Simulation summary

r2SCAN+rVV10 predicts that GaTaW₈Se₆S₁₂ (P6₃/mmc) has a bulk modulus of 42 GPa.
r2SCAN predicts that interstitial He in Lu2MgSiC (Cmcm) has a change of the cell's net moment with one He atom added of 0.00 μB.
r2SCAN gives NaNb9W4S2 (P4/mmm) a net moment of 0.00 μB/atom.
r2SCAN predicts that a Ti₂Si(150) slab (Immm) has a work function of 4.04 eV.
r2SCAN gives AuIn₃O₆ (P-1) a volume of 12.4 Å³/atom.
r2SCAN+rVV10 gives AgRh₂Te₄ (C2/m) an energy of formation of -0.34 eV/atom.
r2SCAN gives KTa₂W₄N₈ (Pmm2) a density of 11.30 g/cm³, an energy above competing phases of 59 meV/atom, a cohesive energy of 6.54 eV/atom and a states at Fermi level of 0.20 per eV per atom.
r2SCAN predicts that La₄CoNi₁₆Ru₃ (P-6) has a volume of 14.7 Å³/atom.